DFT results

W2SeTe3 (space group C2/m) was studied in rev-vdW-DF2, where its mean electron effective mass equals 0.45 m_e.
Within DFT-PBE, ScGaIn<sub>2</sub>O<sub>6</sub> (space group R3) is found to have a mean electron effective mass of 0.27 m_e.
vacancy-ordered double perovskite Rb<sub>2</sub>PdCl<sub>6</sub> was studied in DFT-PBEsol, where its mean electron effective mass equals 0.68 m_e.
An atomically thin sheet of 4H-CdI<sub>2</sub> (3-layer slab) was studied in DFT (LDA), where its mean electron effective mass equals 0.39 m_e.
Within DFT-PBE, MgNiF4 (space group Cmmm) is found to have a mean electron effective mass of 2.22 m_e.
Within rVV10, In4TeSe2S (space group Cm) is found to have a mean electron effective mass of 0.09 m_e.
Within PBE+D3(BJ), Sb2S3 (space group Pnma) is found to have a mean electron effective mass of 0.52 m_e.
Within PBE+D3, Ga4B2Sb5P (space group P1) (remark: doubtful: the gap is so narrow that the bands may be inverted) is found to have a mean electron effective mass of 0.29 m_e.
Within DFT (r2SCAN), Sc<sub>2</sub>InGaO<sub>6</sub> (space group R3) is found to have a mean electron effective mass of 0.44 m_e.
NaSbO<sub>2</sub> (space group C2/c) was studied in DFT-PBE, where its mean electron effective mass equals 0.48 m_e.
Li4SSe (space group R-3m) was studied in DFT (LDA), where its mean electron effective mass equals 0.39 m_e.
Within WC, Li3Ga2AlS6 (space group C2/m) (remark: doubtful) is found to have a mean electron effective mass of 0.49 m_e.
InAlN<sub>2</sub> (space group Cm) was studied in DFT-PBEsol, where its mean electron effective mass equals 0.16 m_e.
Within r2SCAN+D3(BJ), K<sub>3</sub>NaTeSeO<sub>6</sub> (space group P3) is found to have a mean electron effective mass of 1.31 m_e.
Al<sub>2</sub>InGa<sub>3</sub>P<sub>6</sub> (space group Cm) was studied in revPBE+D3(BJ) (remark: doubtful: the cell isn't fully relaxed), where its mean electron effective mass equals 0.38 m_e.
SrPbHfTiO<sub>6</sub> (space group I-4) was studied in DFT-PBE (remark: doubtful), where its mean electron effective mass equals 0.85 m_e.
CdTeMoO6 (space group P-421m) was studied in SCAN (remark: doubtful: the result may have an error that comes from the set-up or the analysis), where its mean electron effective mass equals 1.76 m_e.
An atomically thin sheet of hexagonal MoTe<sub>2</sub> (3-layer slab) was studied in LDA (VWN), where its mean electron effective mass equals 0.52 m_e.
AlGaB<sub>10</sub>N<sub>10</sub>As<sub>2</sub> (space group P1) was studied in GFN1-xTB (tight binding), where its mean electron effective mass equals 0.87 m_e.
Within rev-vdW-DF2, an atomically thin sheet of Ge<sub>2</sub>SSe (space group P2<sub>1</sub>/m) (3-layer slab) (remark: doubtful) is found to have a mean electron effective mass of 2.10 m_e.
Within DFT-PBEsol, Rb<sub>2</sub>ClF (space group P4/mmm) is found to have a mean electron effective mass of 0.46 m_e.
Hf3ZrO8 (space group P21) was studied in DFT (LDA), where its mean electron effective mass equals 1.33 m_e.
Within PBE+D3(BJ), an atomically thin sheet of BiSb<sub>3</sub>Te<sub>6</sub> (space group Cm) (number of layers: 1) is found to have a mean electron effective mass of 0.10 m_e.
Within DFT (LDA), Zn<sub>4</sub>Si<sub>3</sub>GeN<sub>8</sub> (space group P1) is found to have a mean electron effective mass of 0.30 m_e.